Calculations on a freestanding HfO₂ membrane with (001) faces and 6 cation layers, derived from the polar oIII polymorph (Pca2_1) (polar axis c, 1×2 cell, with 2 × (OH⁻ added on the positive face and H⁺ added on the negative face), doped with 1 Nb for Hf and 1 N for O per 52 Å² cell, dopants in the outermost cation layer at the polarization's negative face) with one-shot HSE06 on r2SCAN+rVV10 orbitals and geometries (remark: not checked against measurements) yield a solution energy (taking up monoclinic NbON and giving off monoclinic HfO2) of -0.627 eV per Nb.